{"formula": "gas-phase reaction Sc(MeCp)3 + H2O → Sc(MeCp)2(OH) + MeCpH", "xc": "r2SCAN-D4//PBE0-D3(BJ)", "remark": "not checked against measurements; the reactants first form a complex; the barrier from the reactants' complex may be much higher", "one-step activation enthalpy at 298 K relative to the separated reactants [kJ mol⁻¹]": -42.3}
{"formula": "gas-phase abstraction Ir(MeCp)(chd) + CH3 → Ir(cyclo[CH2CHCHCHCHCH])(MeCp) + CH4", "case": "chd: 1,3-cyclohexadiene", "xc": "PW6B95-D3(BJ)//ωB97X-D3(BJ)", "remark": "the same calculation in ωB97M-V missed its lab check on activation energies", "ΔH‡ (298 K, doublet path, vs. separated reactants) [kJ mol⁻¹]": 24.1}